Simulation summary

Crystal	Case	Method	Remark	Result
C at a Σ = 13 (431)[-111] symmetric tilt GB in body-centred cubic W	one segregated atom for every 1.02 nm² of boundary	RPBE	only its sign in r2SCAN was checked against measurements	Rice-Wang change in the work of separation per solute atom (negative if embrittling) (solute at its most stable site on either fracture surface) -0.09 eV
amorphous In-Zn oxide (In:Zn = 1:3)	O atom (bonded to 4 Zn; 3.19 Å from the defect) at an O vacancy holding two H (charge +2; as one H on metal and a hydroxyl; the missing O was bonded to 4 Zn; nearest metals Zn at 1.9 Å, Zn at 1.9 Å, Zn at 2.1 Å, Zn at 3.2 Å and Zn at 3.4 Å)	DFT-r2SCAN	not checked against measurements; a learned potential made the glass; without the cell's charged background, about 0.2 eV higher per unit of positive charge; with the core hole its sign may differ	initial-state O 1s binding-energy shift (relative to its element's mean in the defect-free film) 1.12 eV; initial-state O 1s binding-energy shift (relative to the same atom without the defect) 0.94 eV
[Al(OH)3-OSi(OH)3]⁻ + OH⁻ reaction (Al–O bond cleavage, aqueous, cluster model of Al silicate)	3 additional explicit water molecules, 1 M etchant, hydrolysis	r²SCAN-D4/SMD//B3LYP-D4	this method missed its lab check; continuum solvation is poor at so high a charge; includes the metal's uptake of water; the metal may hold too few waters; forms with a further bridge, which can be much lower, were left out	Gibbs energy of the product complex relative to the separated reactants (25 °C) 2.8 kJ/mol
Rh(CH2CHCH2)(CO)2* ⟶ Rh(CH2CHCH2)(CO)* + CO* on Al/Rh-terminated RhAl(110) with a CH2CHCH2 areal density of 2.0 per nm²	lateral cell area: 1.01 nm²	r²SCAN+rVV10//rev-vdW-DF2	the same calculation in rev-vdW-DF2 missed its lab check on clean surfaces' barriers	activation barrier from the adsorbed reactant 0.32 eV; energy of the transition state relative to the gas-phase reactant -2.91 eV; energy of the transition state less that on the clean surface, both relative to the gas 0.14 eV
reaction Rh(MeCp)(chd)* → Rh(chd)* + (MeCp)* on Rh(211) precovered with 1.7 (MeCp) per nm²	1.78 nm² cell, chd: 1,3-cyclohexadiene	RPBE//rev-vdW-DF2	an adsorbed state may be short-lived; the layer has a lower arrangement that the search missed; the barrier may be far too high, as the top wasn't joined to the reactant; no saddle, as the path falls straight to the products; the reactant is unbound in this method, so this means little	energy of the proposed path's top above the adsorbed reactant 1.17 eV
fluorinated wurtzite ZnO(10-10), with 11.9 F per nm²	band of the antisymmetric Zn-O stretch of O bonded to four Zn (8 modes per cell), A_cell = 1.3 nm²	rev-vdW-DF2	-	mean length of the stretching bonds 1.978 Å
α-cristobalite SiO2(101) in reconstructed form, with surface NH2, after adsorption of 0.6 HF per nm²	A = 1.63 nm² per surface cell	r²SCAN+rVV10	from a provisional projection; the surface is metastable, as it has a lower form	mean F-Si ICOHP (added F bonded to 1 Si) -8.84 eV; mean F-Si bond order ICOBI (added F bonded to 1 Si) 0.65
amorphous In-Ga-Zn oxide (In:Ga:Zn = 2:3:1)	O atom (bonded to 1 In and 2 Ga; 2.16 Å from the defect) at interstitial H (charge -1; as a hydroxyl; nearest metals Ga at 2.6 Å, Ga at 2.6 Å, Ga at 2.8 Å, Ga at 3.4 Å and Zn at 3.4 Å)	HSE06 on r²SCAN geometries	such values missed their lab check; a learned potential made the glass; it may ionize in a larger cell; metals trap two of the electrons, and in HSE06 such forms are almost never as stable as charge +1	quadrupole coupling C_Q of ¹⁷O 4.12 MHz